DFT results

According to GGA-PBEsol, a (001)-oriented titanium(II) selenide surface in Pnma, no. 62 (9.3 Å film) has a mean distance to the nearest neighbour of 2.493 Å, a distance between the film's outermost nuclei of 8.209 Å and a shortest distance between two atoms of 2.443 Å.
At the GGA-PBEsol level, a (010)-oriented N3NbTa2 surface in Amm2, no. 38 (8.8 Å film) shows a mean distance to the nearest neighbour of 2.143 Å, a distance between the film's outermost nuclei of 7.168 Å and a shortest distance between two atoms of 2.036 Å.
According to GGA-PBEsol, a (100)-oriented As3GaIn2 surface in I-4m2, no. 119 (8.4 Å film) has a mean distance to the nearest neighbour of 2.542 Å, a distance between the film's outermost nuclei of 6.926 Å and a shortest distance between two atoms of 2.446 Å.
According to GGA-PBEsol, a slab model of the (11-20) surface of molybdenum monocarbide (about 7 Å thick, with P for the outermost C) has a mean distance to the nearest neighbour of 2.205 Å, a height between the outermost atoms of 6.568 Å and a distance from a replaced site to the nearest atom of the rest of the film of 2.440 Å.
According to GGA-PBE, the (110) surface of rock-salt TaC in Fm-3m (14.3 Å film) has a mean distance to the nearest neighbour of 2.189 Å, a distance between the film's outermost nuclei of 12.69 Å and a shortest distance between two atoms of 2.101 Å.
At the r2SCAN meta-GGA level, α-gallium orthoarsenate (remark: doubtful: two programs disagree under PBEsol) shows a mean distance to the nearest neighbour of 1.708 Å and a mean distance from As to its 4 nearest neighbours of 1.684 Å.
At the r2SCAN meta-GGA level, a (100)-oriented N5Sc4Y surface in C2/m, no. 12 (18.8 Å film) shows a mean distance to the nearest neighbour of 2.168 Å, a distance between the film's outermost nuclei of 17.25 Å and a shortest distance between two atoms of 2.008 Å.
At the PBE+D3(BJ) level, a nanosheet of Br6GeZn in R3, no. 146 (5 layers) shows a mean distance to the nearest neighbour of 2.525 Å, a height between the outermost atoms of 27.60 Å and a mean spacing of the layers of 6.162 Å.
According to PBE+D3(BJ), a nanosheet of NbS4W in Pm, no. 6 (1 layer) has a mean distance to the nearest neighbour of 2.423 Å, a height between the outermost atoms of 3.159 Å, a lattice constant a of 3.244 Å and a lattice constant b of 5.631 Å.
According to r2SCAN meta-GGA, a (001)-oriented RhRu surface in C2/m, no. 12 (8.2 Å film) has a mean distance to the nearest neighbour of 2.587 Å, a distance between the film's outermost nuclei of 6.425 Å and a shortest distance between two atoms of 2.585 Å.
According to GGA-PBEsol, a (110)-oriented ordered Ge0.5Si0.5O2 surface in I4_1md, no. 109 (8.6 Å film) has a mean distance to the nearest neighbour of 1.776 Å, a distance between the film's outermost nuclei of 8.401 Å and a shortest distance between two atoms of 1.710 Å.
At the GGA-PBEsol level, a (10-10)-oriented Al3In2N6Sc surface in P31m, no. 157 (14.8 Å film) shows a mean distance to the nearest neighbour of 1.926 Å, a distance between the film's outermost nuclei of 13.42 Å and a shortest distance between two atoms of 1.806 Å.
According to GGA-PBEsol, a (11-20)-oriented NiPtTe2 surface in R3m, no. 160 (3.9 Å film) has a mean distance to the nearest neighbour of 2.486 Å, a distance between the film's outermost nuclei of 3.482 Å and a shortest distance between two atoms of 2.434 Å.
According to GGA-PBE, a (110)-oriented face-centered cubic cobalt metal surface (8.7 Å film) has a mean distance to the nearest neighbour of 2.389 Å, a distance between the film's outermost nuclei of 7.220 Å and a shortest distance between two atoms of 2.358 Å.
According to DFT-LDA, a (0001)-oriented ilmenite-type LN surface (4.6 Å film) has a mean distance to the nearest neighbour of 1.889 Å, a distance between the film's outermost nuclei of 3.077 Å and a shortest distance between two atoms of 1.886 Å.
At the GGA-PBEsol level, a (100)-oriented Ge2Si2TaTi surface in C2, no. 5 (4.2 Å film) shows a mean distance to the nearest neighbour of 2.536 Å, a distance between the film's outermost nuclei of 2.550 Å and a shortest distance between two atoms of 2.457 Å.
According to GGA-PBE, a (010)-oriented NiPtSi2 surface in Pmc2_1, no. 26 (5.9 Å film) has a mean distance to the nearest neighbour of 2.323 Å, a distance between the film's outermost nuclei of 4.597 Å and a shortest distance between two atoms of 2.299 Å.
At the GGA-PBEsol level, a (11-20)-oriented Bi3SSe2 surface in P-3m1, no. 164 (9.0 Å film) shows a mean distance to the nearest neighbour of 2.723 Å, a distance between the film's outermost nuclei of 7.377 Å and a shortest distance between two atoms of 2.639 Å.
According to GGA-PBEsol, the (001) surface of GeO2 in I41/amd (6.8 Å film) has a mean distance to the nearest neighbour of 1.893 Å, a distance between the film's outermost nuclei of 5.540 Å and a shortest distance between two atoms of 1.869 Å.
At the GGA-PBEsol level, the (0001) surface of hcp Zn in P63/mmc (20.9 Å film) shows a mean distance to the nearest neighbour of 2.635 Å, a distance between the film's outermost nuclei of 18.75 Å and a shortest distance between two atoms of 2.635 Å.
According to GGA-PBEsol, a (111)-oriented cubic dimagnesium stannide surface (11.7 Å film) has a mean distance to the nearest neighbour of 2.866 Å, a distance between the film's outermost nuclei of 9.190 Å and a shortest distance between two atoms of 2.818 Å.
According to GGA-PBE, a (11-20)-oriented ordered Cd0.5Hg0.5S surface in R3m, no. 160 (4.2 Å film) has a mean distance to the nearest neighbour of 2.481 Å, a distance between the film's outermost nuclei of 2.479 Å and a shortest distance between two atoms of 2.480 Å.
At the r2SCAN meta-GGA level, a (100)-oriented ruthenium diboride surface in Pmmn, no. 59 (5.7 Å film) shows a mean distance to the nearest neighbour of 1.852 Å, a distance between the film's outermost nuclei of 4.125 Å and a shortest distance between two atoms of 1.702 Å.
At the GGA-PBEsol level, a slab model of the (110) surface of calcium metal (about 10 Å thick, with La for the outermost Ca) shows a mean distance to the nearest neighbour of 3.750 Å, a height between the outermost atoms of 7.473 Å and a distance from a replaced site to the nearest atom of the rest of the film of 3.737 Å.
At the GGA-PBEsol level, the (001) surface of SrZrO3 in Pnma (8.6 Å film) shows a mean distance to the nearest neighbour of 2.114 Å, a distance between the film's outermost nuclei of 7.585 Å and a shortest distance between two atoms of 1.924 Å.
At the r2SCAN meta-GGA level, a (001)-oriented rock-salt lutetium monobismuthide surface (9.2 Å film) shows a mean distance to the nearest neighbour of 3.046 Å, a distance between the film's outermost nuclei of 6.470 Å and a shortest distance between two atoms of 2.981 Å.
At the GGA-PBEsol level, a (001)-oriented rock-salt lead(II) telluride surface in Fm-3m, no. 225 (9.6 Å film) shows a mean distance to the nearest neighbour of 3.130 Å, a distance between the film's outermost nuclei of 6.370 Å and a shortest distance between two atoms of 3.075 Å.
According to r2SCAN meta-GGA, a (111)-oriented CdPt3 surface in Pm-3m, no. 221 (4.6 Å film) has a mean distance to the nearest neighbour of 2.752 Å, a distance between the film's outermost nuclei of 3.025 Å and a shortest distance between two atoms of 2.711 Å.
At the GGA-PBEsol level, a (100)-oriented ordered NiGe0.5Si0.5 surface in P2_1, no. 4 (4.6 Å film) shows a mean distance to the nearest neighbour of 2.329 Å, a distance between the film's outermost nuclei of 3.196 Å and a shortest distance between two atoms of 2.271 Å.
At the GGA-PBE level, a (100)-oriented Cr2N2NbW surface in P4/nmm, no. 129 (9.0 Å film) (remark: doubtful) shows a mean distance to the nearest neighbour of 2.012 Å, a distance between the film's outermost nuclei of 7.995 Å and a shortest distance between two atoms of 1.860 Å.
At the GGA-PBE level, the (100) surface of tetragonal WO3 in P4/ncc (13.4 Å film) shows a mean distance to the nearest neighbour of 1.812 Å, a distance between the film's outermost nuclei of 13.40 Å and a shortest distance between two atoms of 1.723 Å.
At the GGA-PBE level, a (11-20)-oriented As2Ga3Sb surface in P3m1, no. 156 (4.2 Å film) shows a mean distance to the nearest neighbour of 2.481 Å, a distance between the film's outermost nuclei of 2.976 Å and a shortest distance between two atoms of 2.444 Å.